First-principles data

[PBEsol] monoclinic YZrSe3 (space group P21/m): min. optical phonon freq. at Γ (imag. as negative) = 68.39 cm^-1
[SevenNet-0 (machine-learned potential)] orthorhombic Pd4Au (space group Immm): min. optical phonon freq. at Γ (imag. as negative) = 55.18 cm^-1
[MACE-MPA-0 (machine-learned potential)] tetragonal HfZrSn (space group P4/nmm): min. optical phonon freq. at Γ (imag. as negative) = 62.19 cm^-1
[MACE-MPA-0 (machine-learned potential)] monoclinic Sn2MnTe4 (space group C2/m): min. optical phonon freq. at Γ (imag. as negative) = 44.35 cm^-1